Calculated properties

Q: What does r2SCAN+rVV10 give for an S atom (in SH; bonded to H, and to Ge of the surface) of the adsorbed product of the step H2S → SH* + H* (H2S dissociates at a bond to H) on bare Ge(100), with buckled dimers (p(2×2)) (coverage 0.78 per nm²) (remark: the product may have lower forms)?
A: The d_S-H is 1.35 Å, the interatomic distance of the S-Ge bond (adsorbate to substrate) is 2.25 Å and the z − z(top heavy atom of the adsorbate-free surface) is 1.6 Å.

Task: estimate the r2SCAN+rVV10 result for an S atom (bonded to H and C, and to La of the surface) of intact adsorbed EtSH on adsorbate-free hexagonal La2O3(0001) (coverage 0.83 per nm²) (remark: at best metastable, as a reacted form is lower).
Answer: d_S-H 1.34 Å, d_S-C 1.83 Å, interatomic distance of the S-La bond (adsorbate to substrate) 3.20 Å and z − z(top heavy atom of the adsorbate-free surface) 2.7 Å